r2SCAN+rVV10 gives Be3Sb2P4 (space group P1) a mass density of 3.84 g/cc, an energy relative to competing phases of 109 meV/atom, a cohesive energy of the solid of 3.68 eV per atom and a D(EF) of 0.09 per eV per atom. r2SCAN+rVV10 predicts that NbRu3SnSb3 (space group R3) has a mass density of 10.07 g/cc, an energy relative to competing phases of 334 meV/atom, a cohesive energy of the solid of 4.81 eV per atom and a D(EF) of 0.33 per eV per atom. r2SCAN+rVV10 predicts that Nb3SbS6 (space group P-6m2) has a mass density of 4.02 g/cc, an energy relative to competing phases of 40 meV/atom, a cohesive energy of the solid of 5.24 eV per atom and a D(EF) of 0.23 per eV per atom. DFT (r2SCAN) gives Zr3Cd2B4 (space group R3m) a mass density of 7.03 g/cc, an energy relative to competing phases of 20 meV/atom, a cohesive energy of the solid of 5.62 eV per atom and a D(EF) of 0.26 per eV per atom.